DFT results

free-standing wz-ZnO(0001) (bulk space group P6_3mc, thickness of 7 cation layers), 2 × 2, OH⁻ and H⁺ adsorbed on the positive and negative faces respectively, 2 of each per cell, 1 Mg for Zn per 36 Å² cell in the middle layers by r2SCAN+rVV10 (remark: not checked against measurements) → mean effective coordination number of Mg 4.0, mean bond length of Mg 1.956 Å, mean Bader charge of Mg 1.66 e, mean change in the bond vectors far from the dopants 0.00 Å
free-standing (101) slab of tetragonal (P42/nmc) ZrO2 with 6 cation layers, indexed with a = 3.6 Å, b = 3.6 Å, c = 5.2 Å, clean slab, 1 Zr replaced by Mg in the middle layers, with 1 O vacancy, per 45 Å² cell by r2SCAN+rVV10 (remark: not checked against measurements; the doped film is only metastable) → mean effective coordination number of Mg 5.9, mean bond length of Mg 2.182 Å, mean Bader charge of Mg 1.72 e, shortest distance from Mg to O vacancy 4.23 Å, mean change in the bond vectors far from the dopants 0.13 Å
a free-standing (100) film of 6 cation layers cut from polar orthorhombic (Pca21) HfO2, polar axis c, 1×2 cell, bare, doped with 1 Mg for Hf and 1 O vacancy per 51 Å² cell, dopants in the outermost cation layer by r2SCAN+rVV10 (remark: not checked against measurements; the doped film is only metastable) → mean effective coordination number of Mg 3.7, mean bond length of Mg 1.931 Å, mean Bader charge of Mg 1.67 e, shortest distance from Mg to O vacancy 2.90 Å, mean change in the bond vectors far from the dopants 0.01 Å